First-principles data

compound, symmetry, system, method, remark, result
Bi2EuO4Br, P4/mmm, "neutral europium antisite on the bismuth site (EuBi), 32-site supercell", DFT (PBEsol), -, average outward displacement of the defect's nearest neighbors 0.047 Å; maximum host-atom displacement 0.099 Å
TiIr2In, I4/mmm, "Hf substituting for Ti, 20% Hf", rev-vdW-DF2, -, "near-Fermi-level density of states (DOS, window half-width ≈ 0.4 eV) 0.301 states/eV per atom"
Mn2N (dimanganese nitride), P-31m, -, PBEsol+DMFT, -, largest paramagnetic-state d-shell local moment at long times 2.592 μB; maximum instantaneous local moment of a d shell 3.078 μB
RhYBC, P4/nmm, -, DFT (r2SCAN), -, "near-Fermi-level density of states (DOS, window half-width ≈ 0.4 eV) 0.422 states/eV per atom"
TaNaBr6, C2/m, -, rVV10, -, formation energy from the elements -1.34 eV/atom
ZrPdSb, Pnma, -, hybrid DFT (HSE06), -, "near-Fermi-level density of states (DOS, window half-width ≈ 0.4 eV) 0.362 states/eV per atom"
Cu3Ni, R-3m, "platinum substitutional on copper (PtCu) (site 3 of 4), 16.7% Pt doping", DFT (PBEsol), -, "near-Fermi-level density of states (DOS, window half-width ≈ 0.4 eV) 0.769 states/eV per atom"
In3Sn, P4/mmm, "Ga substituting for Sn, 1 in 8", hybrid DFT (HSE06), doubtful, substitutional energy -0.07 eV
CdPSe2S, C2/m, -, TM, doubtful, harmonic average of the effective mass of holes over crystal directions 0.735 m₀
V3NbSr5O15, P3m1, -, DFT (PBEsol), doubtful: the cell and its end members may not have kept one structure, formation energy referenced to the P-3m1 phases of Sr5Nb4O15 and Sr5V4O15 -9.965 meV atom⁻¹
Si10C9Br, P3m1, middle dopant–dopant configuration, DFT (r2SCAN), doubtful: the reference from which the result counts may be unsound, binding energy Eb of the defect pair (negative for attraction) -0.715 eV
Ni4FeZr, F-43m, "platinum substitutional on nickel (PtNi), substitution level 1/16", AM05, -, "near-Fermi-level density of states (DOS, window half-width ≈ 0.4 eV) 1.141 states/eV per atom; spin polarization around the Fermi energy -57.37 %; net μ_spin per cell 15 μB; max. atomic spin moment ms 2.835 μB"